Computed values

tungsten diarsenide in C2/m, substitutional platinum on the tungsten site (Pt_W), x_Pt = 16.7% by MS2 -> density of states within about 0.4 eV of the Fermi energy 0.414 states/eV per atom
Na2Li2V4SeS7 in Cm by HSE -> average nearest-neighbor distance around S (CN = 3) 2.364 Å, average nearest-neighbor distance around Se (CN = 3) 2.456 Å